Ni3Pd (space group #139) by DFT-r2SCAN -> lowest Γ-point phonon frequency excluding acoustic modes (imaginary reported as negative) 115.2 1/cm